Simulation summary

Formula & Space group & System & Method & Remark & Resonant phonon-scattering frequency [THz] \\
\hline
4H-silicon carbide & P6$_3$mc & Er incorporated on the C sublattice, polytype 4H, site C(k), defect charge +3, Er off-site after relaxation, similar to interstitial + adjacent vacancy & r²SCAN + T-matrix & not checked against measurements; the defect's scattering is probably a little low; a weak resonance can come from the cell's size & 2.9 \\